First-principles data

At the BLYP level, CrWPt8Pd2 in Fmmm (remark: doubtful: it includes the strain energy of another functional's geometry) shows a mixing energy relative to WPt4Pd and CrPt4Pd in the Pmmm structure of -4.166 meV per atom.